Calculated properties

When Fe_Mo–V_Se complex in free-standing monolayer 2H-MoSe$_{2}$ is calculated with rev-vdW-DF2 (remark: its spin or shape changed in this method; not checked against measurements), the pair binding energy (neutral defects, positive means attraction) is 0.90 eV.